1. NiFe7 (No. 229): r²SCAN elastic shear modulus 92 GPa, modulus of elasticity in tension 238 GPa
2. Bi4As2S3 (No. 164): HSE06 theoretical minimum vertical gap between the valence and conduction bands 1.09 eV
3. InYN2 (No. 51): r²SCAN mass density 6.04 g/cm3, formation energy with respect to competing phases 109 meV/atom, energy of cohesion 4.94 eV/atom
4. Mg3BN3 (P63/mmc): r²SCAN mass density 2.41 g/cm3, formation energy with respect to competing phases 16 meV/atom, energy of cohesion 4.71 eV/atom; vs measured: density 2.39 g/cm³ (hexagonal, Mg3BN3(I), low-pressure phase)
5. wurtzite CdTe (P63mc): perturbation theory (r2SCAN) ε_inf specified in the AMSET settings 7.3
6. defect chalcopyrite CdGa2Te4 (I-4): PBEsol, with HSE06's band energies magnitude of the Seebeck coefficient at an electron concentration of 10¹⁸ cm⁻³ in that model 240 uV/K, DOS effective mass m*d of electrons with HSE06 band energies 0.16 m₀
7. B20 RuSi: PBEsol, with the gap widened to HSE06's ion-clamped dielectric constant (Eg increased to the HSE06 value) 30.5, ε_static (Eg widened to the HSE06 value) 46.3
8. As4Se3 (No. 62): HSE06+D3 highest Γ-point phonon frequency without LO–TO splitting (HSE06) 295 cm⁻¹, HSE06 IR intensity ratio I_max/ΣI 19 %, IR intensity of the strongest mode (HSE06) 65 km/mol per formula unit, summed intensity of all IR-active modes per unit volume with the HSE06 hybrid functional 1.90 km/mol per Å³, wavenumber of the most intense infrared band calculated with HSE06 253 cm⁻¹
9. NiNb2Te2O10 (P-1): r2SCAN+U magnetic moment 0.00 μ_B/atom
10. Bi2CaSe4 (No. 6): r²SCAN magnetic moment 0.00 μ_B/atom
11. AuRhCa4 (No. 15): r²SCAN magnetic moment 0.00 μ_B/atom
12. D022 VNi3 (I4/mmm): GGA-PBEsol electron-phonon resistivity at 300 K 13.9 micro-ohm cm